{"formula": "TiVS3Se", "sg": "Pm", "xc": "rVV10", "K0 [GPa]": 41}
{"formula": "Na2AuGaF6", "sg": "C2/m", "xc": "PET-MAD-S 1.6 (machine-learned potential)", "K0 [GPa]": 39}